Relaxed structures from a DFT study of Co on Al's site at the threading mixed (a+c) dislocation in AlN (P63mc)

They can include metastable forms and reference structures, such as a clean host or a free molecule. Learned potentials proposed many of the starting structures, and made any amorphous part.

The defect in the dipole's cell (Al335CoN336, net moment 2 μB), relaxed in r2SCAN:
672
Lattice="18.421 -18.8895 1.8583 18.7425 18.8895 -2.6399 0 0 9.9566" pbc="T T T"
N 22.892 11.655 -1.547
N 16.703 11.751 -1.484
Al 27.51 7.228 -1.372
N 19.827 11.701 -1.434
N 15.286 14.518 -1.391
Al 25.946 9.848 -1.255
N 18.455 14.424 -1.267
N 21.547 14.377 -1.291
Al 13.501 9.948 -1.153
Al 24.445 7.206 -1.063
Al 26.084 4.577 -1.014
Al 15.114 7.207 -1
Al 22.879 9.871 -0.996
Al 24.462 12.517 -1.018
Al 15.135 12.668 -0.951
N 20.373 17.099 -0.994
N 17.285 17.159 -0.998
Al 18.262 7.218 -0.884
Al 21.373 7.204 -0.904
Al 16.655 9.927 -0.948
Al 19.788 9.898 -0.895
Al 31.346 1.308 -0.75
Al 27.866 2.029 -0.763
Al 16.838 4.518 -0.794
Al 19.962 4.521 -0.762
Al 23.044 4.521 -0.829
Al 18.296 12.605 -0.808
Al 21.403 12.57 -0.829
Al 34.467 0.988 -0.682
Al 24.835 1.851 -0.659
Al 29.574 -0.505 -0.553
Al 18.681 1.821 -0.571
Al 21.765 1.821 -0.591
Al 16.941 15.34 -0.628
Al 20.057 15.285 -0.593
Al 23.59 -0.88 -0.373
Al 26.661 -0.808 -0.386
Al 18.887 18.013 -0.3
Al 33.374 3.729 -0.183
N 31.808 4.697 -0.243
Al 25.461 -3.568 -0.101
Al 9.434 0.452 -0.075
N 30.394 -4.279 -0.026
Al 6.541 0.774 0.047
Al 3.48 0.865 0.047
N 7.092 4.415 -0.02
Al 28.65 -3.467 0.112
Al 27.194 -6.247 0.19
Al 13.18 -3.683 0.242
N 8.839 7.102 0.303
Al 5.425 3.535 0.379
N 28.982 4.632 0.413
Al 30.361 -6.124 0.545
N 10.374 4.271 0.48
N 27.458 7.239 0.512
N 10.412 9.921 0.461
N 8.715 -4.672 0.638
Al 8.616 3.432 0.598
N 25.906 9.873 0.631
Al 11.771 -6.375 0.72
Al 7.197 6.207 0.698
N 11.968 7.119 0.655
N 7.174 -7.284 0.8
Al 30.54 3.802 0.789
N 24.424 7.207 0.824
N 13.524 9.951 0.764
N 32.614 -1.567 0.858
N 26.061 4.554 0.87
N 15.129 7.196 0.914
N 22.856 9.886 0.897
N 24.414 12.555 0.87
Al 10.262 -9.021 0.997
Al 10.271 -3.885 1.007
N 13.68 4.412 0.967
Al 10.365 6.125 1.043
Al 29.035 6.39 0.953
N 18.272 7.212 1.02
N 21.371 7.201 0.992
N 16.665 9.931 0.96
N 19.781 9.906 1.005
N 15.153 12.682 0.96
Al 32.213 -3.396 1.064
N 27.911 1.96 1.121
N 16.857 4.497 1.114
N 19.977 4.507 1.138
N 23.049 4.507 1.064
Al 27.481 9.001 1.066
N 18.285 12.623 1.095
N 21.372 12.595 1.068
Al 8.745 -6.42 1.212
N 5.815 -4.581 1.165
N 34.471 1.04 1.223
N 31.361 1.44 1.157
N 24.861 1.823 1.239
Al 11.942 8.976 1.197
N 29.549 -0.551 1.317
N 12.5 1.61 1.331
N 15.607 1.763 1.319
N 18.703 1.802 1.331
N 21.789 1.803 1.309
Al 25.992 6.344 1.338
N 20.01 15.319 1.308
N 16.904 15.361 1.277
Al 13.559 6.26 1.42
Al 24.414 8.982 1.385
Al 13.52 11.789 1.355
N 7.786 -1.973 1.496
N 20.53 -0.907 1.541
N 23.611 -0.901 1.528
N 26.67 -0.841 1.509
Al 12.164 3.439 1.544
Al 27.633 3.754 1.45
Al 15.079 9.026 1.458
Al 22.909 11.651 1.542
N 4.714 -1.839 1.595
N 11.316 -1.333 1.635
N 14.353 -0.996 1.64
N 17.443 -0.917 1.576
Al 34.248 -0.792 1.567
Al 16.717 6.317 1.6
Al 19.842 6.314 1.64
Al 22.934 6.307 1.558
Al 18.222 9.017 1.581
Al 21.335 8.991 1.558
Al 16.69 11.734 1.585
Al 19.826 11.69 1.644
N 18.843 18.051 1.598
N 22.318 -14.389 1.701
N 19.199 -14.337 1.709
Al 7.378 -3.754 1.728
N 22.353 -3.618 1.743
Al 31.312 -0.486 1.7
Al 15.324 3.584 1.722
Al 24.617 3.633 1.66
N 33.372 3.809 1.716
Al 15.255 14.469 1.67
N 19.252 -3.612 1.762
N 25.486 -3.595 1.807
N 9.409 0.484 1.788
Al 18.454 3.616 1.782
Al 21.552 3.613 1.763
Al 18.433 14.396 1.806
Al 21.534 14.356 1.792
Al 18.819 -17.977 1.918
N 16.145 -14.258 1.856
N 20.935 -11.685 1.866
N 24.082 -11.735 1.928
N 22.556 -9.018 1.936
N 20.948 -6.315 1.882
N 24.073 -6.321 1.921
N 16.18 -3.632 1.872
N 6.55 0.814 1.937
N 3.499 0.894 1.946
Al 23.368 0.916 1.949
Al 26.456 0.99 1.884
Al 29.517 1.333 1.883
N 17.839 -11.638 1.963
N 19.438 -8.987 1.96
N 17.851 -6.303 1.968
Al 4.385 -3.649 1.973
N 28.671 -3.482 2.009
Al 14.127 0.834 2.014
Al 17.198 0.899 1.997
Al 20.282 0.907 1.983
Al 33.014 2.03 1.967
N 16.352 -8.972 2.137
N 25.7 -9.026 2.059
N 27.223 -6.262 2.1
N 13.155 -3.758 2.109
Al 17.27 17.123 2.076
Al 20.349 17.073 2.081
Al 20.722 -15.298 2.197
N 14.784 -6.338 2.194
Al 19.023 -1.801 2.216
Al 22.107 -1.801 2.193
Al 25.198 -1.766 2.203
Al 28.288 -1.642 2.189
Al 11.169 0.521 2.177
Al 17.648 -15.255 2.266
N 14.773 -11.596 2.258
Al 15.95 -1.823 2.289
Al 9.479 -1.486 2.331
Al 6.333 -1.022 2.272
Al 3.228 -0.927 2.32
N 5.448 3.57 2.287
Al 19.374 -12.58 2.439
Al 22.474 -12.618 2.417
Al 20.822 -4.505 2.384
Al 23.942 -4.498 2.408
Al 12.898 -1.969 2.4
Al 20.989 -9.901 2.51
N 13.273 -8.969 2.464
Al 19.413 -7.196 2.529
Al 22.513 -7.211 2.499
N 30.41 -6.128 2.468
Al 17.747 -4.502 2.461
N 8.63 3.435 2.487
Al 16.321 -12.529 2.632
Al 17.908 -9.874 2.619
Al 24.11 -9.93 2.556
Al 25.653 -7.196 2.605
N 11.719 -6.343 2.599
Al 27.12 -4.416 2.553
Al 8.184 1.592 2.644
Al 5.099 1.74 2.645
Al 2.013 1.801 2.64
N 30.442 3.672 2.565
N 7.226 6.226 2.607
N 11.722 -11.588 2.702
Al 16.352 -7.197 2.7
Al 14.723 -4.549 2.661
Al 27.251 -9.945 2.752
N 10.145 -3.665 2.777
Al 31.963 4.619 2.821
N 28.985 6.329 2.839
Al 14.849 -9.846 2.891
N 10.209 -8.995 2.878
Al 28.804 -7.116 2.863
N 32.163 -3.413 2.947
Al 13.302 -7.206 3.022
Al 7.096 4.374 3.042
N 10.422 6.127 2.966
N 27.436 8.966 2.951
Al 13.293 -12.463 3.063
N 8.69 -6.366 3.091
Al 11.706 -4.555 3.111
Al 30.431 -4.292 3.058
N 11.977 8.964 3.114
N 25.941 6.311 3.224
Al 11.793 -9.848 3.29
N 27.555 3.685 3.32
N 13.587 6.245 3.33
N 24.376 8.965 3.274
N 13.546 11.797 3.273
N 12.144 3.45 3.436
Al 8.81 7.089 3.363
N 15.096 9.024 3.369
N 22.892 11.656 3.432
Al 10.265 -7.248 3.465
N 34.217 -0.762 3.457
N 16.714 6.304 3.505
N 19.82 6.297 3.541
N 22.896 6.282 3.453
N 18.22 9.016 3.485
N 21.315 8.984 3.454
Al 10.385 9.915 3.522
N 19.827 11.701 3.544
N 16.702 11.751 3.495
N 7.279 -3.669 3.595
N 31.299 -0.487 3.572
N 15.303 3.563 3.628
N 24.562 3.593 3.553
Al 10.423 4.299 3.567
Al 29.16 4.576 3.555
Al 27.51 7.218 3.606
N 15.285 14.52 3.587
N 18.421 3.591 3.686
N 21.508 3.582 3.663
Al 11.951 7.129 3.715
Al 25.947 9.846 3.724
N 18.454 14.425 3.712
N 21.547 14.378 3.687
N 18.834 -17.946 3.821
Al 8.833 -4.628 3.755
N 23.32 0.878 3.85
N 26.407 0.944 3.784
N 29.47 1.279 3.757
N 33.01 2.058 3.848
Al 13.501 9.948 3.825
Al 7.222 -7.264 3.897
N 4.319 -3.604 3.865
Al 32.622 -1.631 3.929
N 14.101 0.8 3.91
N 17.163 0.866 3.897
N 20.239 0.874 3.884
Al 24.444 7.207 3.916
Al 13.658 4.455 4.028
Al 26.078 4.58 3.965
Al 15.114 7.208 3.979
Al 16.655 9.928 4.031
Al 22.879 9.872 3.983
Al 24.462 12.516 3.96
Al 15.135 12.669 4.027
N 20.372 17.101 3.984
N 17.285 17.16 3.98
N 20.742 -15.271 4.1
N 18.982 -1.834 4.116
N 22.069 -1.834 4.094
N 25.166 -1.806 4.106
N 28.251 -1.702 4.085
N 11.151 0.552 4.053
Al 18.262 7.218 4.095
Al 21.372 7.204 4.074
Al 19.788 9.899 4.084
Al 21.403 12.571 4.149
N 17.661 -15.224 4.161
N 15.908 -1.862 4.186
N 9.421 -1.379 4.233
N 6.276 -0.968 4.175
N 3.175 -0.883 4.221
Al 31.34 1.323 4.207
Al 27.866 2.022 4.215
Al 16.837 4.518 4.184
Al 19.961 4.521 4.216
Al 23.042 4.521 4.15
Al 18.296 12.606 4.17
N 19.376 -12.559 4.335
N 22.488 -12.595 4.32
Al 5.828 -4.602 4.262
N 20.793 -4.527 4.285
N 23.926 -4.521 4.315
N 12.878 -2.023 4.279
Al 34.459 0.988 4.288
Al 24.836 1.85 4.317
N 20.984 -9.892 4.41
N 19.388 -7.204 4.425
N 22.505 -7.217 4.403
N 17.704 -4.53 4.354
Al 29.577 -0.504 4.409
Al 12.501 1.675 4.402
Al 15.59 1.793 4.393
Al 18.681 1.821 4.407
Al 21.765 1.821 4.386
Al 16.942 15.341 4.351
Al 20.057 15.286 4.386
Al 17.349 -17.033 4.543
N 16.309 -12.501 4.514
N 17.887 -9.865 4.511
N 24.121 -9.924 4.464
N 25.664 -7.208 4.518
N 14.66 -4.585 4.546
N 27.119 -4.45 4.469
N 8.133 1.655 4.536
N 1.969 1.842 4.54
N 5.059 1.787 4.545
N 16.309 -7.21 4.589
Al 7.734 -2.045 4.594
Al 20.508 -0.889 4.618
Al 23.59 -0.88 4.606
Al 26.661 -0.807 4.592
N 27.28 -9.954 4.668
Al 4.684 -1.871 4.672
Al 11.285 -1.215 4.729
Al 14.339 -0.954 4.716
Al 17.426 -0.894 4.653
N 31.881 4.672 4.688
Al 18.886 18.014 4.679
Al 19.239 -14.371 4.79
Al 22.34 -14.418 4.774
N 14.809 -9.853 4.775
N 28.838 -7.133 4.782
Al 19.238 -3.595 4.841
Al 22.332 -3.6 4.816
Al 33.432 3.709 4.825
Al 16.205 -14.302 4.933
N 13.261 -12.491 4.936
Al 20.95 -11.698 4.944
N 13.244 -7.236 4.907
Al 25.46 -3.568 4.877
Al 9.434 0.452 4.903
Al 24.077 -11.748 4.996
Al 19.449 -8.986 5.041
Al 22.55 -9.016 5.01
Al 20.939 -6.303 4.959
Al 24.054 -6.307 4.994
N 11.621 -4.637 4.98
N 30.394 -4.277 4.952
Al 16.177 -3.607 4.957
Al 6.541 0.775 5.025
Al 3.48 0.865 5.025
N 7.093 4.415 4.958
Al 17.877 -11.654 5.051
Al 25.68 -9.027 5.126
Al 17.856 -6.292 5.052
Al 28.649 -3.466 5.088
N 11.747 -9.882 5.172
Al 16.379 -8.972 5.226
Al 27.194 -6.247 5.169
Al 13.18 -3.684 5.22
Al 14.836 -11.622 5.345
N 10.208 -7.284 5.345
Al 14.804 -6.32 5.289
N 8.839 7.102 5.281
Al 5.426 3.535 5.358
N 29.11 4.546 5.44
N 10.412 9.921 5.439
Al 30.361 -6.124 5.523
N 10.374 4.271 5.459
N 27.479 7.213 5.486
Al 13.318 -8.985 5.56
N 8.715 -4.673 5.617
Al 8.617 3.432 5.576
N 11.969 7.119 5.633
N 25.915 9.863 5.609
Al 11.771 -6.377 5.699
Al 7.198 6.207 5.676
N 13.524 9.951 5.743
Al 11.803 -11.628 5.808
N 7.174 -7.285 5.779
N 32.615 -1.561 5.838
N 26.08 4.551 5.844
N 24.433 7.203 5.804
N 24.417 12.551 5.848
Al 30.717 3.741 5.878
N 13.68 4.412 5.945
Al 29.065 6.35 5.912
N 15.129 7.196 5.892
N 16.665 9.931 5.938
N 22.859 9.883 5.875
N 15.154 12.683 5.938
Al 10.264 -9.026 5.977
Al 10.271 -3.886 5.987
Al 32.211 -3.395 6.042
N 23.056 4.506 6.043
Al 10.365 6.125 6.021
N 18.273 7.211 5.999
N 21.374 7.2 5.97
Al 27.491 8.982 6.04
N 19.783 9.906 5.983
N 21.374 12.594 6.046
N 5.815 -4.581 6.143
N 31.315 1.548 6.12
N 27.9 1.935 6.098
N 16.858 4.497 6.092
N 19.98 4.507 6.117
N 18.285 12.623 6.073
Al 8.745 -6.422 6.191
N 34.452 1.039 6.199
N 24.859 1.822 6.215
Al 11.942 8.976 6.175
N 29.561 -0.56 6.284
N 12.5 1.61 6.31
N 15.607 1.763 6.297
N 18.703 1.802 6.309
N 21.788 1.803 6.287
Al 26.004 6.338 6.317
Al 13.521 11.788 6.334
N 20.01 15.318 6.286
N 16.904 15.361 6.255
N 17.307 -16.995 6.442
Al 27.652 3.733 6.405
Al 13.559 6.26 6.398
Al 15.079 9.026 6.436
Al 24.418 8.979 6.362
N 7.786 -1.973 6.474
N 20.53 -0.906 6.52
N 23.612 -0.901 6.506
N 26.673 -0.845 6.489
Al 34.25 -0.791 6.548
Al 12.164 3.439 6.522
Al 22.939 6.306 6.535
Al 21.336 8.99 6.536
Al 22.911 11.649 6.52
N 4.713 -1.839 6.574
N 11.315 -1.334 6.613
N 14.352 -0.996 6.619
N 17.443 -0.917 6.554
Al 24.628 3.633 6.637
Al 16.718 6.317 6.578
Al 19.844 6.314 6.619
Al 18.223 9.017 6.559
Al 16.69 11.734 6.564
Al 19.827 11.689 6.623
Al 15.255 14.469 6.648
N 18.844 18.051 6.577
N 22.32 -14.388 6.679
N 19.206 -14.337 6.686
Al 7.378 -3.755 6.706
N 19.252 -3.612 6.74
N 22.354 -3.618 6.721
Al 31.316 -0.491 6.676
Al 15.325 3.584 6.7
Al 21.555 3.613 6.741
N 33.411 3.781 6.675
N 16.163 -14.258 6.816
N 20.937 -11.684 6.844
N 16.179 -3.633 6.85
N 25.486 -3.596 6.785
N 9.409 0.484 6.766
Al 18.455 3.616 6.76
Al 18.434 14.395 6.785
Al 21.535 14.355 6.77
Al 18.818 -17.978 6.898
N 24.083 -11.735 6.906
N 17.845 -11.638 6.942
N 19.439 -8.987 6.938
N 22.556 -9.018 6.914
N 17.851 -6.304 6.946
N 20.948 -6.314 6.86
N 24.073 -6.321 6.9
N 6.55 0.814 6.915
N 3.497 0.895 6.925
Al 23.366 0.917 6.928
Al 26.445 0.985 6.868
Al 29.483 1.281 6.85
N 25.7 -9.026 7.037
Al 4.385 -3.649 6.951
N 28.671 -3.483 6.986
Al 14.127 0.834 6.992
Al 17.198 0.899 6.975
Al 20.282 0.908 6.962
Al 33.011 2.041 6.976
N 16.352 -8.973 7.114
N 27.223 -6.262 7.078
N 13.155 -3.759 7.087
Al 17.272 17.122 7.055
Al 20.35 17.072 7.06
Al 17.659 -15.253 7.243
Al 20.726 -15.298 7.176
N 14.78 -11.601 7.226
N 14.783 -6.34 7.173
Al 19.023 -1.801 7.195
Al 22.108 -1.801 7.171
Al 25.198 -1.769 7.182
Al 28.291 -1.647 7.169
Al 11.169 0.521 7.155
Al 15.949 -1.823 7.267
Al 9.479 -1.485 7.309
Al 6.333 -1.022 7.251
Al 3.228 -0.927 7.299
N 5.448 3.57 7.265
Al 19.378 -12.58 7.417
Al 22.476 -12.618 7.396
N 13.274 -8.974 7.443
N 30.41 -6.129 7.446
Al 17.747 -4.502 7.439
Al 20.822 -4.505 7.363
Al 23.942 -4.499 7.386
Al 12.897 -1.97 7.378
Al 20.989 -9.901 7.488
Al 24.11 -9.93 7.534
Al 19.413 -7.196 7.507
Al 22.513 -7.211 7.477
Al 27.12 -4.417 7.531
N 8.63 3.435 7.466
Al 16.328 -12.531 7.605
Al 17.909 -9.874 7.596
Al 25.653 -7.196 7.583
N 11.72 -6.347 7.577
Al 14.722 -4.55 7.64
Al 8.183 1.592 7.623
Al 5.099 1.74 7.624
Al 2.01 1.802 7.618
N 7.227 6.226 7.586
N 11.747 -11.609 7.683
Al 27.251 -9.945 7.73
Al 16.352 -7.198 7.678
N 30.498 3.688 7.704
Al 28.805 -7.117 7.842
N 10.146 -3.667 7.756
N 28.983 6.351 7.793
Al 14.851 -9.852 7.867
N 10.216 -9.006 7.856
N 32.163 -3.412 7.924
Co 32.011 4.681 7.85
N 10.422 6.127 7.944
N 27.435 8.97 7.926
Al 13.322 -12.501 8.035
Al 13.302 -7.21 8.001
Al 30.432 -4.293 8.037
Al 7.096 4.374 8.021
N 8.692 -6.371 8.069
Al 11.706 -4.558 8.09
N 11.977 8.964 8.092
N 25.947 6.31 8.205
Al 11.8 -9.864 8.269
N 27.554 3.676 8.267
N 13.587 6.245 8.309
Al 8.81 7.089 8.342
N 15.096 9.024 8.347
N 24.377 8.964 8.252
N 13.546 11.796 8.251
Al 10.268 -7.257 8.442
N 34.22 -0.762 8.438
N 12.144 3.451 8.414
N 22.898 6.282 8.43
N 21.316 8.984 8.432
N 31.3 -0.487 8.537
N 24.565 3.593 8.53
Al 10.423 4.299 8.545
Al 29.114 4.632 8.521
N 16.714 6.304 8.484
N 19.82 6.297 8.519
N 18.221 9.016 8.463
Al 10.385 9.915 8.501
N 7.281 -3.671 8.573
N 15.303 3.563 8.606
N 21.509 3.582 8.64
Al 8.834 -4.632 8.733
N 29.468 1.273 8.732
N 18.422 3.591 8.664
Al 11.951 7.129 8.693
N 18.828 -17.944 8.801
N 4.32 -3.606 8.843
N 23.32 0.878 8.828
N 26.408 0.946 8.768
N 33.01 2.046 8.85
Al 7.225 -7.271 8.874
Al 32.623 -1.63 8.909
N 14.101 0.8 8.888
N 17.163 0.866 8.875
N 20.24 0.874 8.862
N 11.151 0.553 9.031
Al 13.658 4.455 9.006
N 20.741 -15.27 9.079
N 17.658 -15.217 9.14
N 18.982 -1.833 9.094
N 22.07 -1.834 9.072
N 25.166 -1.806 9.083
N 28.253 -1.703 9.062
Al 5.83 -4.604 9.239
N 15.909 -1.861 9.164
N 9.421 -1.38 9.211
N 6.276 -0.969 9.153
N 3.176 -0.883 9.199
N 19.379 -12.558 9.314
N 22.489 -12.595 9.299
N 17.706 -4.528 9.332
N 20.793 -4.526 9.263
N 23.927 -4.52 9.293
N 12.879 -2.023 9.257
N 20.986 -9.892 9.388
N 24.122 -9.924 9.442
N 19.389 -7.202 9.403
N 22.506 -7.217 9.381
N 27.119 -4.449 9.448
Al 12.501 1.675 9.38
Al 15.591 1.794 9.372
Al 17.339 -17.027 9.518
N 16.315 -12.496 9.492
N 17.89 -9.863 9.488
N 25.664 -7.208 9.496
N 14.661 -4.583 9.524
N 8.133 1.655 9.514
N 1.97 1.842 9.518
N 5.059 1.786 9.523
N 27.28 -9.954 9.647
N 16.312 -7.203 9.566
Al 7.735 -2.047 9.572
Al 17.426 -0.893 9.631
Al 20.509 -0.888 9.596
Al 4.685 -1.872 9.65
Al 11.285 -1.214 9.707
Al 14.339 -0.953 9.694
Al 19.236 -14.37 9.769
Al 22.339 -14.418 9.753
N 14.821 -9.835 9.752
N 28.838 -7.133 9.76
Al 19.239 -3.593 9.819
Al 22.333 -3.6 9.795
Al 16.196 -14.292 9.928
N 13.285 -12.417 9.909
Al 20.951 -11.698 9.922
N 13.245 -7.232 9.885
Al 20.941 -6.302 9.938
Al 16.178 -3.606 9.935
Al 17.882 -11.652 10.028
Al 24.078 -11.748 9.975
Al 19.451 -8.985 10.019
Al 22.551 -9.016 9.989
Al 17.859 -6.288 10.03
Al 24.055 -6.306 9.973
N 11.622 -4.635 9.959
N 11.746 -9.87 10.15
Al 25.68 -9.027 10.105
Al 16.387 -8.962 10.204
Al 14.858 -11.597 10.329
N 10.207 -7.281 10.322
Al 14.806 -6.317 10.266
Al 13.32 -8.981 10.536
Al 11.802 -11.616 10.781
N 17.308 -16.994 11.416
